At the r2SCAN-D4//ωB97X-D3(BJ) level, the gas-phase dissociative electron attachment e⁻ + 2-C4F8 → CF3CFCF⁻ + CF3 (parent molecule: (E)-octafluoro-2-butene) (remark: not checked against measurements) shows a thermochemical threshold energy at 0 K of 1.54 eV.
At the r2SCAN meta-GGA level, a-InGaZnO (In:Ga:Zn = 2:1:1) with one O atom replaced by N (at an O site originally bonded to Zn at 1.92 Å, Zn at 2.02 Å, In at 2.09 Å, In at 2.15 Å) (remark: a learned potential made the glass; not checked against measurements, and a related check on crystals missed; a single hole may be bound too weakly; one site in one model) shows a transition level below conduction band (+1/0) of 0.72 eV, a transition level below conduction band (0/-1) of 0.63 eV, a transition level above valence band (+1/0) of 0.46 eV and a transition level above valence band (0/-1) of 0.55 eV.
At the LDA on r2SCAN+rVV10 geometries level, a slab model of the orthorhombic Pca21 ZrO2 (001) surface (free-standing, 6 cation layers) (polar axis c, with 1 HCl taken up on each face per 27 Å² cell, faces named by its polarization as cut) (remark: not checked against measurements; the film left that phase as it relaxed, and what it became depends on the search) shows an excess energy per surface area (mean of both faces, relative to the crystal and free HCl at 0 K) of 0.660 J/m² and an energy relative to the bulk monoclinic (P21/c) phase and free HCl at 0 K of 223.3 meV per cation.
According to ωB97M-V//ωB97X-D3(BJ), gaseous WO2(OiPr) (name: isopropoxodioxotungsten) (remark: not checked against measurements) has an adiabatic ionization energy of 8.65 eV.
According to r2SCAN-D4//ωB97X-D3(BJ), gaseous WHF3⁻ (doublet, anion of: trifluorohydridotungsten) (remark: a ground state's spin is unsure) has an electronic energy of the quartet relative to the doublet of 0.06 eV.
At the ωB97X-D3(BJ) level, the gas-phase abstraction reaction of ZnCl2 with SiCl3 to give ZnCl and SiCl4 shows a reaction entropy at 298 K and 1 bar of -18.4 J/(mol K) and a zero-point contribution to the reaction enthalpy of 1.9 kJ/mol.
According to DFT (PBEsol), Pd2PbBi (Cmc21) (r2SCAN structure, axes b < a < c) has a ballistic conductance per area (across the (001) plane) of 0.331 ×10¹⁵ S/m², a ballistic conductance per area (across the (100) plane) of 0.364 ×10¹⁵ S/m², a ballistic conductance per area (across the (010) plane) of 0.391 ×10¹⁵ S/m², a ballistic conductance per area (across the (110) plane) of 0.409 ×10¹⁵ S/m², a ballistic conductance per area (across the (101) plane) of 0.372 ×10¹⁵ S/m² and a ballistic conductance per area (across the (011) plane) of 0.372 ×10¹⁵ S/m².
At the optB88-vdW//r2SCAN+rVV10 level, the reaction O-H* + Ru(EtCp)2 → O-Ru(EtCp)* + EtCpH (Ru(EtCp)2 = bis(ethylcyclopentadienyl)ruthenium) at a full inhibitor layer of (dimethylamino)trimethylsilane (bound by SiMe3(NMe2) + H* → SiC3H9* + C2H7N; 2.0 per nm²), less one molecule per cell, on β-Si3N4(0001) with 6.0 OH and 6.0 NH per nm² (1.50 nm² cell) (remark: not checked against measurements; the slab has a lower form) shows a reaction energy (from the separated reactants to the adsorbed products) of -0.32 eV and a reaction energy (from the separated reactants to the separated products) of 1.38 eV.
At the a collision-limit estimate on CCSD(T)//PBE0-D3(BJ) level, the gas-phase reaction [BH2(NH2)]2 → 2 BH2(NH2) (remark: not checked against measurements; at the collision or kT/h limit) shows a log10 of an upper bound on the high-pressure rate constant in s⁻¹ (300 °C) of 13.1 and a log10 of an upper bound on the high-pressure rate constant in s⁻¹ (400 °C) of 13.1.
At the LAK on r2SCAN geometries level, a Ga atom (neighbours O at 1.85, 1.85 and 1.87 Å; H at 1.59 Å; nearest metal Ga at 2.98 Å; 1.59 Å from the defect) at an O vacancy holding two H (charge +1; as one H on metal and a hydroxyl; the missing O was bonded to 3 Ga; nearest metals Ga at 1.9 Å, Ga at 1.9 Å, Ga at 2.5 Å, Ga at 3.3 Å and Ga at 3.5 Å) in Ga2O3 in the amorphous state (remark: a learned potential made the glass; this form is never the stable one in HSE06) shows a net s spin on the atom (in its PAW sphere) of 0.006 electrons, a net p spin on the atom (in its PAW sphere) of 0.006 electrons and a net d spin on the atom (in its PAW sphere) of 0.000 electrons.
According to r2SCAN+rVV10, a Ru atom (in C9H10O3Ru; bonded to 4 C and O, and to 2 Ru of the surface) of reacted tricarbonyl(2,3-dimethylbutadiene)ruthenium (split into C8H10O2Ru (on Ru) and CO (on Ru)) on bare Ru(0001) (coverage 0.99 per nm²) (remark: other products may be lower) has a shortest bond length Ru-C of 1.86 Å, a longest bond length Ru-C of 2.20 Å, a bond length Ru-O of 2.30 Å, a shortest bond length Ru-Ru (to the surface) of 2.57 Å, a longest bond length Ru-Ru (to the surface) of 3.18 Å and a height above the adsorbate-free surface's top heavy atom of 2.3 Å.
According to harmonic transition-state theory on rev-vdW-DF2, the bond scission of adsorbed C2H5 that gives CH3* and CH2* on the Al-terminated (110) surface of Al3Ti (remark: this method missed its lab check on barriers) has a log10 of the forward rate constant in s⁻¹ (200 °C) of -3.5, a log10 of the forward rate constant in s⁻¹ (300 °C) of -0.7, a log10 of the forward rate constant in s⁻¹ (400 °C) of 1.4 and a log10 of the backward rate constant in s⁻¹ (300 °C, per site at unit coverages) of -1.0.
At the r2SCAN meta-GGA level, an In atom (bonded to 6 O; 3.75 Å from the defect) at an O vacancy (charge 0; the missing O was bonded to 4 In; nearest metals In at 1.8 Å, In at 2.2 Å, In at 2.9 Å, In at 3.0 Å and In at 3.1 Å) in amorphous In2O3 (remark: not checked against measurements; a learned potential made the glass; it may ionize in a larger cell; includes a lasting rearrangement of the glass; with the core hole its sign may differ) shows an initial-state In 1s binding-energy shift (relative to its element's mean in the defect-free film) of 0.21 eV and an initial-state In 1s binding-energy shift (relative to the same atom without the defect) of 0.11 eV.
According to r2SCAN on r2SCAN+rVV10 geometries, one He atom in Si27C18O45H54 supercell representing low-k OSG (SiCOH) with 2 terminal methyls per 3 Si (remark: not checked against measurements; the glass is a bond-switching model) has a solution energy at the lowest site (from the free gas, negative if bound, median over 5 cells) of 0.00 eV.
At the HSE06 on r2SCAN geometries level, an O atom (bonded to 1 In, 1 Ga and 1 Zn; 3.34 Å from the defect) at interstitial H (charge -1; as a hydroxyl; nearest metals Zn at 2.5 Å, In at 2.7 Å, Zn at 2.7 Å, Ga at 3.0 Å and Zn at 3.2 Å) in amorphous InGaZnO4 of low density (5.24 g/cm³) (remark: such values missed their lab check; a learned potential made the glass; metals trap two of the electrons, and in HSE06 such forms are almost never as stable as charge +1; includes a lasting rearrangement of the glass) shows a quadrupole coupling C_Q of ¹⁷O of -5.93 MHz.
According to r2SCAN meta-GGA, an O atom (bonded to 1 Ga and 3 Zn; 3.97 Å from the defect) at interstitial H (charge -1; as a hydroxyl; nearest metals Zn at 2.4 Å, Zn at 2.5 Å, Zn at 2.6 Å, Zn at 2.8 Å and Ga at 2.8 Å) in amorphous oxide of Ga and Zn in the atomic ratio 2:1 (remark: such values missed their lab check; a learned potential made the glass; metals trap two of the electrons, and in HSE06 such forms are almost never as stable as charge +1; includes a lasting rearrangement of the glass) has a quadrupole coupling C_Q of ¹⁷O of 1.74 MHz and a field-gradient asymmetry η of 0.76.
According to PBEsol on HSE06 geometries, a defect pair of a native oxygen interstitial and a carbon atom occupying an aluminum lattice site (O(i)–C(Al)) in α-aluminium oxide (charge +2, spin 1/2, about C1 symmetry, nucleus: O with 3 Al at 1.86 to 1.93 Å and 1 O at 2.08 Å, with the most spin) has an isotropic ¹⁷O hyperfine coupling a of -37.4 MHz, an axial ¹⁷O hyperfine coupling b (A∥ = a + 2b) of -95.6 MHz, a quadrupole coupling eQVzz/h of ¹⁷O of -8.46 MHz and a net spin on the atom (in its Voronoi cell) of 0.592 electrons.
According to r2SCAN on r2SCAN+rVV10 geometries, a C atom (in C3H9Si; bonded to 3 H and Si; one of 3 alike) of the adsorbed product of the step O-H* + SiMe3Cl → O-SiMe3* + HCl on HfO2(-111) (monoclinic, hydroxylated, 2.3 terminal OH nm⁻² + 2.3 bridging OH nm⁻²) (coverage 0.76 per nm²) (remark: the product may have lower forms) has a Bader charge of C (ground state) of -0.73 e, a Bader charge of C (with the core hole, counting its charge) of -1.38 e, an adsorbate's gain of Bader electrons with the core hole (which overstates the charge transfer) of 0.09 and a range of the initial-state C 1s shifts over the like atoms (highest less lowest) of 0.24 eV.
At the HSE06 hybrid DFT level, a defect pair of a phosphorus atom occupying a silicon lattice site and a fluorine atom occupying a carbon lattice site (P(Si)–F(C)) in 4H-carborundum (4H polytype, charge +1, spin 1/2, on the hexagonal site of Si and the quasi-cubic site of C, about C1 symmetry, nucleus: P with 3 C at 1.84 to 1.87 Å, part of the defect, 3.23 Å from the atom with the most spin) (remark: the isotropic part lacks core polarization) shows a principal ³¹P hyperfine value (smallest in size) of 544 MHz, a principal ³¹P hyperfine value (middle in size) of 560 MHz and a principal ³¹P hyperfine value (largest in size) of 646 MHz.
According to rev-vdW-DF2, CH3C(CH)CH2(a) → CH3C(CH)CH(a) + H(a) on the Si-terminated (110) face of Mo3Si has a C-H distance in the transition state (breaking bond) of 1.73 Å, a magnitude of the transition state's imaginary frequency (rigid slab) of 770 cm-1, a net Bader charge on the adsorbate in the transition state of -1.64 e and a zero-point correction to the forward barrier of -0.14 eV.
According to transition-state theory on RPBE//r2SCAN+rVV10, the reaction O-H* + SiHCl3 → O-SiHCl2* + HCl (first ligand exchange) on low-cristobalite SiO2(101) with 4.9 single silanol groups per square nanometre (1.63 nm² cell) (remark: r2SCAN+rVV10 missed its lab check on barriers) has a log10 of the rate of crossing the barrier in s⁻¹ (from the gas at 1 Torr, per free site, 100 °C) of -15.5, a log10 of the rate of crossing the barrier in s⁻¹ (from the gas at 1 Torr, per free site, 200 °C) of -12.1, a log10 of the rate of crossing the barrier in s⁻¹ (from the gas at 1 Torr, per free site, 300 °C) of -9.9 and a log10 of the rate of crossing the barrier in s⁻¹ (from the gas at 1 Torr, per free site, 400 °C) of -8.3.
At the r2SCAN meta-GGA level, a Zn atom (bonded to 4 O; 3.15 Å from the defect) at an O vacancy (charge +2; the missing O was bonded to 2 In and 2 Zn; nearest metals Zn at 2.3 Å, In at 2.4 Å, Zn at 2.5 Å, In at 2.6 Å and Zn at 3.0 Å) in amorphous 5:1:6 indium-gallium-zinc oxide (remark: not checked against measurements; a learned potential made the glass; without the cell's charged background, about 0.2 eV higher per unit of positive charge; with the core hole its sign may differ) shows an initial-state Zn 1s binding-energy shift (relative to its element's mean in the defect-free film) of 0.10 eV and an initial-state Zn 1s binding-energy shift (relative to the same atom without the defect) of 0.04 eV.
According to harmonic transition-state theory on rev-vdW-DF2, the reaction Al(CH3)3F* + MoO2F* → Al(CH3)2F* + MoO2(CH3)F* on Mo(110) (remark: this method missed its lab check on barriers; close to its periodic image, so may depend on the cell's size; only an estimate, as no saddle converged) has a log10 of the forward rate constant in s⁻¹ (200 °C, per site at unit coverages) of 10.2, a log10 of the forward rate constant in s⁻¹ (300 °C, per site at unit coverages) of 10.4 and a log10 of the forward rate constant in s⁻¹ (400 °C, per site at unit coverages) of 10.6.
According to rev-vdW-DF2, a 3-atom W cluster on Si(100)-(2×1), with one F on each dimer atom (lowest form found, including any reaction with the surface) (remark: the same calculation in r2SCAN+rVV10 missed its lab check; an atom lies within the surface; it reacts with the surface, and a lower structure may well be missing) has a binding energy per atom against isolated adatoms (positive if bound) of 1.47 eV, an energy per atom relative to the bulk metal of 2.30 eV and a binding energy per atom against free atoms (positive if bound) of 6.43 eV.